Computed values

ClK$_{2}$O$_{6}$Y (Fm$\bar{3}$m, no. 225)
functional: vdW-DF-cx
volume: 12.2 Å³/atom

Ir$_{2}$PdY$_{3}$ (P4/mmm, no. 123)
functional: r2SCAN meta-GGA
theoretical band gap: 0.00 eV

brownmillerite-type In$_{2}$O$_{5}$Sr$_{2}$, [001] axis strained by +2%, remaining dimensions unchanged
functional: HSE06 hybrid DFT
theoretical smallest direct gap: 2.315 eV

B19′ NiTi
functional: DFT (PBEsol)
remark: doubtful: it relaxed to a cell whose proportions differ from the given one's by over 8%; without LO-TO splitting
highest zone-center phonon frequency: 254 cm-1

AsIn$_{4}$N$_{3}$ (Pm$\bar{3}$m, no. 221)
functional: SevenNet-0 (machine-learned potential)
highest zone-centre vibration of the computed cell: 291.9 cm⁻¹

zinc fluorotitanate (C2/m, no. 12)
functional: DFT-LDA
remark: doubtful
hole mass (harmonic mean over directions): 1.341 m_e

AcAg$_{2}$BS$_{4}$ (I222, no. 23), [100] axis strained uniaxially by -1.2%
functional: DFT (PBEsol)
energy relative to the unstrained cell: 0.584 meV/atom
uniaxial stress, positive in tension: -0.822 GPa

AlSiSr (I4$_{1}$md, no. 109)
functional: r2SCAN meta-GGA
density: 3.242 g/cm³
mean distance to the nearest neighbour: 2.753 Å
lattice constant a: 4.431 Å
lattice constant c: 14.89 Å
mean distance from the Al site to its 3 nearest neighbours: 2.520 Å